First-principles data

Task: estimate the PBEsol result for Ag substituting for Pt (site 3 of 4) in monoclinic Pt4SiGe3 (Pm) (dopant: Ag, 12.5%).
Answer: mean density of states in a window of roughly ±0.4 eV centred on EF 0.291 states/eV per atom

Q: What does WC give for hcp zinc (P63/mmc)?
A: The mean density of states in a window of roughly ±0.4 eV centred on EF is 0.234 states/eV per atom.

Task: estimate the LAK result for HfNbZr4Ti2Si8 (Pm).
Answer: mean density of states in a window of roughly ±0.4 eV centred on EF 0.332 states/eV per atom

Q: What does PW91 give for Lu3ScS4 (Pm-3m)?
A: The mean density of states in a window of roughly ±0.4 eV centred on EF is 0.484 states/eV per atom.

Q: What does PBE give for a neutral Te-site vacancy (next to 1 S) in a sheet of Hf2Te3S3 (periodic cell with 32 atoms)?
A: The mean density of states in a window of roughly ±0.4 eV centred on EF is 0.177 states/eV per atom.

Task: estimate the PBE+D3(BJ) result for trigonal Ti2S3Se (P3m1) (remark: doubtful: the average over energy may be far from the value at the Fermi level itself, and can even change the other way).
Answer: mean density of states in a window of roughly ±0.4 eV centred on EF 0.408 states/eV per atom

Q: What does PBE give for Sn substituting for Ti (next to 2 C and 1 N) in orthorhombic Ti4CN (Cmmm) (substitution level 1/16)?
A: The mean density of states in a window of roughly ±0.4 eV centred on EF is 0.577 states/eV per atom.

Q: What does LDA give for Pb substituting for Hf in HfTiN (Cmmm) (12.5% Pb)?
A: The mean density of states in a window of roughly ±0.4 eV centred on EF is 0.541 states/eV per atom.

Q: What does PBEsol give for As substituting for Ge in orthorhombic Si4C3Ge (Amm2) (substitution level 1/4)?
A: The mean density of states in a window of roughly ±0.4 eV centred on EF is 0.099 states/eV per atom.

Q: What does PBE give for Cl substituting for S (5-fold site) in monoclinic LiScTaS4 (P2/m) (dopant: Cl, 6.25%)?
A: The mean density of states in a window of roughly ±0.4 eV centred on EF is 0.233 states/eV per atom.

Task: estimate the r2SCAN+rVV10 result for cubic Laves phase ZrMo2.
Answer: mean density of states in a window of roughly ±0.4 eV centred on EF 0.560 states/eV per atom

Q: What does r2SCAN give for a neutral Sn-site vacancy in tetragonal Al3Sn (I4/mmm) (periodic cell with 32 atoms)?
A: The mean density of states in a window of roughly ±0.4 eV centred on EF is 0.405 states/eV per atom.

Task: estimate the PBEsol result for Sn substituting for Al (site 4 of 5) in TaNbAl10 (P312) (10% Sn) (remark: doubtful).
Answer: mean density of states in a window of roughly ±0.4 eV centred on EF 0.326 states/eV per atom

Q: What does PBEsol give for Pt substituting for Au in PdAu (R-3m) (under +1% of biaxial strain in the (0001) plane ({111} on the underlying cubic axes), 6.25% Pt) (remark: doubtful)?
A: The mean density of states in a window of roughly ±0.4 eV centred on EF is 0.745 states/eV per atom.

Q: What does PBEsol give for a neutral Hf-on-W antisite in C15 HfW2 (Fd-3m) (24-atom cell)?
A: The mean density of states in a window of roughly ±0.4 eV centred on EF is 0.511 states/eV per atom.

Task: estimate the PBEsol result for a neutral Cu interstitial in Si5C (I-4m2) (30-atom cell).
Answer: mean density of states in a window of roughly ±0.4 eV centred on EF 0.160 states/eV per atom

Q: What does PW91 give for tetragonal IrPtAl2 (P4/mmm)?
A: The mean density of states in a window of roughly ±0.4 eV centred on EF is 0.243 states/eV per atom.

Task: estimate the PBE result for a neutral Cr vacancy in Mo3CrN4 (P-6m2) (32-atom cell).
Answer: mean density of states in a window of roughly ±0.4 eV centred on EF 0.454 states/eV per atom

Task: estimate the r2SCAN+rVV10 result for Sn substituting for Sb (site 1 of 2) in monoclinic Ge3Sb2Se6 (Cm) (substitution level 1/6).
Answer: mean density of states in a window of roughly ±0.4 eV centred on EF 0.127 states/eV per atom

Task: estimate the PBE result for rock-salt HfN (Fm-3m).
Answer: mean density of states in a window of roughly ±0.4 eV centred on EF 0.306 states/eV per atom

Q: What does vdW-DF-cx give for a Pb substitutional in silicon-II (substitution level 1/32)?
A: The mean density of states in a window of roughly ±0.4 eV centred on EF is 0.353 states/eV per atom.

Q: What does PBE give for Zr substituting for Hf (4-fold site) in tetragonal Hf3Ge2 (P4/mbm) (dopant: Zr, 16.7%)?
A: The mean density of states in a window of roughly ±0.4 eV centred on EF is 0.638 states/eV per atom.

Task: estimate the PBEsol result for a neutral Ni-site vacancy in tetragonal LuNi2Si2 (I4/mmm) (-1% biaxial strain in the (001) plane, 25-atom supercell).
Answer: mean density of states in a window of roughly ±0.4 eV centred on EF 0.583 states/eV per atom

Q: What does RPBE give for hexagonal LaRu3B2 (P6/mmm)?
A: The mean density of states in a window of roughly ±0.4 eV centred on EF is 0.722 states/eV per atom.